Calculations on a short-circuited capacitor of tetragonal P4mm PbTiO3 (001) between a SrO-terminated SrRuO3(001) bottom electrode and an Au(001) top electrode (17 cation planes thick, ending in TiO2, cubic perovskite SrRuO3 and fcc Au strained to fit the film, abrupt single-domain model, polarized away from the top interface, reached by spontaneous reversal from the opposite polarity, at the interface that the polarization points toward) with r2SCAN+rVV10 (remark: not checked against measurements; the top electrode is strained by up to 5.7%; the film reconstructed here) yield an area-normalised count of contacts from film titanium to electrode strontium of 26.6 per nm², a shortest distance from a film titanium atom to an electrode strontium atom of 3.43 angstrom, an average Ti(film)–Sr(electrode) contact distance of 3.43 angstrom, an area-normalised count of contacts from film lead to electrode strontium of 6.6 per nm², a shortest distance from a film lead atom to an electrode strontium atom of 3.99 angstrom and an average Pb(film)–Sr(electrode) contact distance of 3.99 angstrom.